Simulation summary

When a surface Hf atom (bonded to 6 O, and to Cl of the adsorbate; 1.5 Å below the adsorbate-free surface's top heavy atom) beside intact adsorbed GeCl4 on hydroxylated monoclinic HfO2(-111), with 2.3 terminal OH and 2.3 bridging OH per nm² (coverage 0.76 per nm²) is calculated with HSE06 ΔSCF on r²SCAN+rVV10 geometries (remark: its lab check passed, but had no case like this; at best metastable, as a reacted form is lower; less sure for a transition metal in a compound), the XPS chemical shift of Hf 4f7/2 from the substrate component is 0.33 eV.